DFT results

Crystal & Symmetry & Case & Theory & Remark & Substitution energy E_sub [eV] \\
\hline
TaTi5C4Si2 & No. 164 & substitutional hafnium on the titanium site (site 1 of 3), substituted fraction x = 1/20 & DFT-PBEsol & - & 0.2 \\
AlB3P4 & No. 160 & substitutional nitrogen on the phosphorus site (site 3 of 4), substituted fraction x = 1/16 & DFT (LDA) & doubtful: it includes the strain energy of another functional's geometry & -3.0 \\
NaY2AgSe4 (sodium yttrium silver selenide) & No. 10 & substitutional cadmium on the silver site, substituted fraction x = 1/4 & DFT (LDA) & doubtful: it includes the strain energy of another functional's geometry & 0.1 \\
intermetallic MgSn3 & No. 139 & substitutional gallium on the tin site (site 2 of 2), substituted fraction x = 1/24 & hybrid DFT (HSE06) & - & -0.1 \\
SrGa2Se2Te2 & Cccm & Sb substituting for Se, 1 in 8 & DFT-PBEsol & - & 2.1 \\
Ba3NiO4 (barium nickel oxide) & No. 167 & substitutional gallium on the nickel site, substituted fraction x = 1/4 & DFT (r2SCAN) & - & -1.0 \\
AuTeH & No. 2 & substitutional iodine on the tellurium site, substituted fraction x = 1/12 & HSE06+D3(BJ) & doubtful: it includes the strain energy of another functional's geometry & 0.1 \\
intermetallic MnCu2Ga & No. 123 & substitutional tin on the gallium site, substituted fraction x = 1/8 & SevenNet-l3i5 (machine-learned potential) & - & 0.6 \\
Sn4Si4CGe7 & No. 1 & substitutional indium on the silicon site (site 4 of 4), substituted fraction x = 1/8 & PET-OMat-S (machine-learned potential) & - & 0.4 \\
Fe3Pt2Ni7 & P4/mmm & Co substituting for Ni (next to 4 Fe and 8 Ni), 1 in 28 & DFT-PBEsol & - & 0.1 \\
intermetallic V7Ni & No. 139 & substitutional copper on the nickel site, substituted fraction x = 1/4 & hybrid DFT (HSE06) & doubtful: it includes the strain energy of another functional's geometry & 0.9 \\
ordered Ga0.5Al1.5NAs & No. 156 & substitutional tellurium on the arsenic site (next to 4 Al), substituted fraction x = 1/8 & DFT-PBEsol & - & 0.9 \\
Na2AuSb (sodium gold antimonide) & No. 63 & substitutional phosphorus on the antimony site, substituted fraction x = 1/8 & DFT (r2SCAN) & - & 0.1 \\
Zn2PN3 & Cmc21 & Sb substituting for N (next to 1 P), 1 in 18 & DFT (LDA) & doubtful: it includes the strain energy of another functional's geometry & 6.4 \\
NiO2 (nickel dioxide) & - & substitutional fluorine on the oxygen site in a sheet, substituted fraction x = 1/24 & hybrid DFT (HSE06) & doubtful: it includes the strain energy of another functional's geometry & -1.1 \\
SnGe13 (tin germanide) & No. 1 & substitutional gallium on the germanium site (site 12 of 13), substituted fraction x = 1/26 & DFT (r2SCAN) & - & 0.1 \\
Nb2Sn3S6Se4 & No. 1 & substitutional tantalum on the tin site (next to 4 S and 2 Se), substituted fraction x = 1/6 & r2SCAN+D3(BJ) & - & -1.6 \\
Sn3O4 (tritin tetroxide) & No. 14 & substitutional sodium on the tin site (3-fold site), substituted fraction x = 1/12 & hybrid DFT (HSE06) & doubtful: it includes the strain energy of another functional's geometry & 1.2 \\
PdCu2Sn2 & P-6m2 & Li substituting for Pd, 1 in 6 & DFT (r2SCAN) & - & 0.5 \\
thortveitite-type scandium pyrogermanate & - & substitutional ruthenium on the germanium site, substituted fraction x = 1/6 & hybrid DFT (HSE06) & - & 3.8 \\
Ti4Co7Ge6 (titanium cobalt germanide) & No. 229 & substitutional niobium on the titanium site, substituted fraction x = 1/8 & AM05 & doubtful: it includes the strain energy of another functional's geometry & 0.8 \\
In2GaAs2Sb & No. 25 & substitutional tin on the gallium site (next to 4 As), substituted fraction x = 1/4 & DFT (LDA) & - & 0.8 \\
intermetallic Ti5Sn3 & No. 193 & substitutional yttrium on the tin site, substituted fraction x = 1/12 & DFT-PBEsol & - & 3.0 \\
kesterite copper zinc germanium sulfide & No. 82 & substitutional beryllium on the zinc site, substituted fraction x = 1/4 & DFT (r2SCAN) & - & -0.3 \\